At the rev-vdW-DF2 on r2SCAN+rVV10 geometries level, single Sr atom on freestanding 1H-MoSe2 monolayer with one Se vacancy in the top Se layer (remark: the same calculation in r2SCAN+rVV10 missed its lab check) shows an E_ads at the most favorable site, referenced to the isolated atom, positive for binding of 3.38 eV, a saddle-point energy for passing through, measured from the free-atom limit of 3.12 eV, a most favorable site energy, adatom on the perfect sheet as reference of -2.38 eV and an energy at the top of the pass-through path measured from the adatom state on the pristine monolayer of 4.12 eV.